First-principles data

LAK on r²SCAN geometries run on low-density amorphous InGaZnO₄ (5.24 g/cm³), In atom (neighbours O at 2.06, 2.07, 2.16, 2.17 and 2.25 Å; nearest metal Ga at 2.91 Å; 6.5 Å from the defect) at an O vacancy (charge +1; the missing O was bonded to 2 In and 1 Ga; nearest metals In at 2.4 Å, In at 2.5 Å, Ga at 3.1 Å, Ga at 3.1 Å and In at 3.5 Å) (remark: a learned potential made the glass; this form is never the stable one in HSE06) finished: Ns↑ − Ns↓ in the atom's PAW sphere = 0.003 electrons, on-site p spin magnetisation within the PAW radius = 0.002 electrons, local d spin magnetization in the PAW sphere = 0.000 electrons